Simulation summary

HSE predicts that IrHfInO6 (space group P42nm) has a calculated VBM–CBM gap of 1.80 eV.
r²SCAN+U predicts that KNpAs2O8 (space group C2/m) has an E_form of -2.06 eV per atom.
r²SCAN gives Os2USi2 (space group I4/mmm) an unscreened Drude ħω_p of 2.99 eV, a first (lowest) plasmon energy of 18.65 eV, a solar-weighted absorptance of an optically thick sample of 49 %, a visible light transmission (VLT) through a 10 nm film of 29 % and an average interband ε₂ between 800 and 2500 nm of 29.
HSE gives Li2YScS4 (space group P2/m) a calculated direct gap E_g^dir of 2.72 eV and a calculated E_g^SOC of 2.66 eV.
r²SCAN predicts that ZrCuGaAl (space group Pmmm) has a ⟨q_Bader⟩(Zr) of 1.24 e, a ⟨q_Bader⟩(Cu) of -0.73 e, a ⟨q_Bader⟩(Ga) of -0.80 e and a ⟨q_Bader⟩(Al) of 0.30 e.
r²SCAN gives Y10Si6B (space group P-31m) a B atomic magnetic moment μ(B) of -0.06 μ_B.
r²SCAN gives CuNa5O2Te (space group P4/mmm) an atomic volume of 20.4 Å^3/atom.
HSE predicts that CdPH (space group Ama2) has a calculated VBM–CBM gap of 0.79 eV.
r²SCAN+rVV10 gives C26H24N6O8 (space group P-1) an E_form of -0.20 eV per atom.
r²SCAN gives GeO2 (space group P6322) an electric field gradient V_zz at Ge of 0.043 ×10²¹ V/m², a (V_xx − V_yy)/V_zz at the Ge site of 0.00, an absolute value of the nuclear quadrupole coupling constant of germanium of 0.203 MHz and a max. NQR freq. (Ge) of 0.034 MHz.
r²SCAN gives Mn2Ca2N3 (space group C2/m) an elastic stiffness C46 of 6.0 GPa.
r²SCAN+U predicts that RhCu6F12 (space group R-3) has a net magnetic moment μ of 0.16 μB per atom.
r²SCAN predicts that Hf3MnFe2 (space group P4/mmm) has a net magnetic moment μ of 0.00 μB per atom.
r²SCAN+U+rVV10 gives Na2SrMnI6 (space group R3) a ΔE to next VB (same spin) of 0.00 eV.
r²SCAN gives CuNiSe4 (space group C2/m) an E_form of -0.17 eV per atom.
r²SCAN predicts that Ti2PdSi2 (space group P4/mbm) has a ⟨q_Bader⟩(Ti) of 1.37 e, a ⟨q_Bader⟩(Pd) of -1.19 e and a ⟨q_Bader⟩(Si) of -0.77 e.